Simulation summary

[DD-r2SCAN] beta-Ga2O3 (space group C2/m), Cd on Ga's site, in its lowest form at each charge (remark: not checked against measurements): Ω_rel for q = +1 with EF at the valence-band maximum = 11.3 Å³, V_rel (q = +1, EF = CBM) = 18.5 Å³
[HSE06] diamond cubic Si, Te_Si–As_Si, most favourable atomic arrangement for each defect charge (remark: the pair may not be bound): Ω_rel for q = +2 with EF at the valence-band maximum = 17.3 Å³, V_rel (q = +2, EF = CBM) = 11.6 Å³, change in formation energy per unit tensile biaxial strain in the (001) plane for charge state +2 with the Fermi level at the valence band maximum = -133 meV/%, dE_f/dε for uniaxial stress ∥ [110] (ε > 0 in tension, q = +2, EF = E_VBM, min. over orientations) = -91 meV/%, maximum strain derivative of the defect formation energy over orientations, uniaxial tension along [110], charge state +2, Fermi level at the VBM = -34 meV/%